HfTi3Si2Ge2 in Pm by r2SCAN+rVV10 (remark: doubtful: it includes the strain energy of another functional's geometry) → E_form -0.8 eV/atom
hexagonal HfOsSi in P-62m, #189 by PBEsol → E_form -0.9 eV/atom
hexagonal Fe6GaSn in P-6m2, #187, spins ferromagnetic by r2SCAN (remark: doubtful: it includes the strain energy of another functional's geometry) → E_form 0.0 eV/atom
orthorhombic CO8Si3 in Fmm2, #42 by MACE-MPA-0 (machine-learned potential) → E_form -2.4 eV/atom
cubic FeI6Pb2 in Fm-3m, #225 by PBE (remark: doubtful: it includes the strain energy of another functional's geometry) → E_form -0.3 eV/atom
rhombohedral Ba4HfO6 in R-3c, #167 by PBEsol (remark: doubtful: it includes the strain energy of another functional's geometry) → E_form -3.1 eV/atom
tetragonal BaO6SrTi2 in P4/mmm, #123 by MACE-MPA-0 (machine-learned potential) → E_form -3.3 eV/atom
trigonal Se3TaTeW in P3m1, #156 by PBE+D3(BJ) → E_form -0.5 eV/atom